SrTiO3-based perovskite alloy with 1 La on the Sr sublattice and 1 Al on the Ti sublattice per 4 formula units, lowest arrangement found, (110) film at +2% biaxial strain, space group P1, pseudocubic axes a ≤ b; LDA (remark: not checked against measurements; functionals disagree on how polar it is; for one orientation of the dopants; the cell is polar, so this may be a frozen ferroelectric's response; omits the quantum motion that keeps real SrTiO3 non-polar; includes local shifts around the defects); ionic contribution to the polarization based on formal charges: 3.5 μC/cm²